First-principles data

crystal & symmetry & case & theory & remark & result & lab value \\
\hline
ScZrAl & I4mm, #107 & - & PBEsol & - & lowest optical-branch frequency at the BZ center (negative for an imaginary mode) 175.4 cm^-1 & - \\
CaZrCo2 & P4/mmm, #123 & at the lattice parameters of CaZrIr2 & PBEsol & - & lowest optical-branch frequency at the BZ center (negative for an imaginary mode) 99.17 cm^-1 & - \\
Pb2CdSSe2 & Imm2, #44 & - & LDA & - & lowest optical-branch frequency at the BZ center (negative for an imaginary mode) 17.93 cm^-1 & - \\
Ta2TiSi3C6 & P3m1, #156 & - & MACE-MPA-0 (machine-learned potential) & - & lowest optical-branch frequency at the BZ center (negative for an imaginary mode) 47.14 cm^-1 & - \\
AgCuV2O4 & P-6m2, #187 & - & PBEsol & - & lowest optical-branch frequency at the BZ center (negative for an imaginary mode) 39.24 cm^-1 & - \\
SrOCl & C2/m & - & r2SCAN+D3(BJ) & doubtful: it relaxed to a cell whose proportions differ from the given one's by over 8% & lowest optical-branch frequency at the BZ center (negative for an imaginary mode) 95.94 cm^-1 & - \\
NbGaN2 & P3m1, #156 & - & HSE06 & - & lowest optical-branch frequency at the BZ center (negative for an imaginary mode) 100.3 cm^-1 & - \\
Mg2CdHgTe4 & P3m1, #156 & (0001)-plane biaxial strain: +2% & SevenNet-l3i5+D3(BJ) (machine-learned potential) & - & lowest optical-branch frequency at the BZ center (negative for an imaginary mode) 19.04 cm^-1 & - \\
BSeF & R3m, #160 & - & rev-vdW-DF2 & - & lowest optical-branch frequency at the BZ center (negative for an imaginary mode) 203.1 cm^-1 & - \\
Cs2SnH6 & Fm-3m, #225 & - & PET-OMat-S (machine-learned potential) & - & lowest optical-branch frequency at the BZ center (negative for an imaginary mode) 52.35 cm^-1 & - \\
In2B3N5 & I-4m2, #119 & pressure: 2 GPa & HSE06 & - & lowest optical-branch frequency at the BZ center (negative for an imaginary mode) 43.54 cm^-1 & - \\
wurtzite BeO & P63mc & +1% uniaxial strain along [1-100] & PBEsol & - & lowest optical-branch frequency at the BZ center (negative for an imaginary mode) 323.3 cm^-1; ε_∞ (isotropic average) 3.131; directionally averaged long-wavelength refractive index 1.769 & unstrained BeO (P63mc): electronic permittivity 2.9 (square of refractive index), refractive index 1.724 (at 589 nm) \\
MgHf2Ti & P4/mmm & - & MACE-MPA-0 (machine-learned potential) & - & lowest optical-branch frequency at the BZ center (negative for an imaginary mode) 78.40 cm^-1 & - \\
HgZn4Se3Te2 & R3m, #160 & - & Stillinger-Weber (force field) & - & lowest optical-branch frequency at the BZ center (negative for an imaginary mode) 30.71 cm^-1 & - \\
MgSnSeO6 & P312 & - & r2SCAN & - & lowest optical-branch frequency at the BZ center (negative for an imaginary mode) 121.7 cm^-1; ε_∞ (isotropic average) 3.598; directionally averaged long-wavelength refractive index 1.897; Δn (n_e − n_o) -0.197 & - \\
ZrPtSn & F-43m & +3% uniaxial strain along [001], other dimensions held & BEEF-vdW & - & lowest optical-branch frequency at the BZ center (negative for an imaginary mode) 146.0 cm^-1 & - \\